When an O atom (neighbours Ga at 1.84 Å (which has 4 O), Ga at 1.87 Å (4 O), Ga at 1.88 Å (4 O)) in amorphous In-Ga oxide (In:Ga = 1:2) (defect-free, quenched sample 1, 1 eV broadening, energy scale calibrated to ZnO's measured peak) is calculated with r2SCAN with a full core hole (remark: not checked against measurements; a learned potential made the glass), the peak cross-section of the O K-edge absorption (1st of 3 peaks) is 0.98 Mb, the peak cross-section of the O K-edge absorption (2nd of 3 peaks) is 1.32 Mb and the peak cross-section of the O K-edge absorption (3rd of 3 peaks) is 0.42 Mb. We ran r2SCAN+rVV10//rev-vdW-DF2 on WOF4 adsorbed on Si-terminated tetragonal WSi2(112) precovered with 6.4 Cl per nm² (1.24 nm² cell) (remark: the same calculation in rev-vdW-DF2 missed its lab check on clean surfaces; the surface itself rearranges; the layer has a lower arrangement that the search missed; may include a further rebuilding of the surface; it binds differently on the clean surface) and found that its change in adsorption energy from the clean surface (positive if weaker) is 0.01 eV. When the splitting of the Si–Cl bond in Si(SiH3)3–Cl (a cluster mimicking Si after halogen-based etching) on reaction with NH3 under aqueous conditions (associative pathway, 3 additional explicit waters, etchant concentration 1 mol/L) is calculated with ωB97M-V/SMD//B3LYP-D4 (remark: this method missed its lab check; the change with temperature is unreliable; rough, as its top isn't a saddle), the Gibbs energy barrier at 80 °C (largest rise from the reactants or any minimum reached first) is 50.5 kJ/mol and the log10 of the Eyring rate per bond in s⁻¹ (80 °C, 1 mol/L of etchant) is 5.4. We ran LDA on Ba-doped antipolar orthorhombic Pbca Hf0.5Zr0.5O2 with 3.12% Ba on the cation sites and 1.56% charge-compensating O vacancies on the O sites (ε_xx = ε_yy = -2% referred to the polar phase's (001) plane, this phase's own lowest-energy orientation, one SQS realization, Zr16Hf15BaO63) (remark: not checked against measurements) and found that its calculated band gap (counting any defect levels) is 3.9 eV. When a lone Ta adatom on 1.5% biaxially compressed Cu(110) is calculated with r2SCAN+rVV10 (remark: the adatom is metastable, as it's lower once it enters or rearranges the surface; the adatom is partly embedded, or the surface buckles under it), the energy change on exchange with a surface atom is -0.654 eV. When the gas-phase oxidative insertion of Ru(tmm)(CO)2 into PH3 to form RuH(PH2)(tmm)(CO)2 (tmm: trimethylenemethane) is calculated with ωB97M-V//ωB97X-D3(BJ) (remark: this method missed its lab check on transition metals' reaction enthalpies; a species has a lower, rearranged form; a species is a high-lying triplet, not what would really form), the reaction enthalpy at 298 K is 92.8 kJ/mol, the Gibbs energy of reaction at 100 °C and 1 bar is 140.2 kJ/mol, the Gibbs energy of reaction at 200 °C and 1 bar is 152.8 kJ/mol, the Gibbs energy of reaction at 300 °C and 1 bar is 164.9 kJ/mol and the Gibbs energy of reaction at 400 °C and 1 bar is 176.8 kJ/mol. When a Zn atom (with a share of the trapped electrons; neighbours O at 1.98 and 2.07 Å; nearest metal Ga at 2.47 Å; 1.25 Å from the defect) at an O vacancy (charge 0; the missing O was bonded to 2 Ga and 1 Zn; nearest metals Zn at 1.3 Å, Ga at 1.5 Å, Ga at 2.9 Å, Ga at 3.2 Å and Ga at 3.3 Å) in In-Ga-Zn oxide (amorphous, 1:4:1 metal atomic ratio) is calculated with r2SCAN (remark: a learned potential made the glass), the gain of s electrons in the atom's sphere (relative to the same atom without the defect) is 0.13. When an N atom (in C6H18N3Ti; bonded to 2 C and Ti) of the adsorbed product of the step O-H* + Ti(NMe2)4 → O-Ti(NMe2)3* + HNMe2 on hydroxylated (111) surface of bixbyite-type In2O3 with a bridging OH coverage of 3.4 nm⁻² (at a coverage of 0.56/nm²) is calculated with PBEsol ΔSCF on r2SCAN+rVV10 geometries (remark: not checked against measurements; the product may have lower forms), the core-level N 1s binding-energy shift (relative to N bonded to 2 C and Ti in gaseous Ti(NMe2)4) is -0.28 eV.